DFT results

When rhombohedral Na3Ag3Sb2 [R-3m, No. 166] is calculated with rev-vdW-DF2 (remark: doubtful: it includes the strain energy of another functional's geometry), the heat of formation is -0.25 eV/atom.

We ran LDA on tetragonal ordered Ga0.5Al0.5Se [I4/mcm, No. 140] (biaxially strained by +1% in the (001) plane) (remark: doubtful: the gap is so narrow that the bands may be crossed or inverted) and found that its calculated energy gap is 0.13 eV.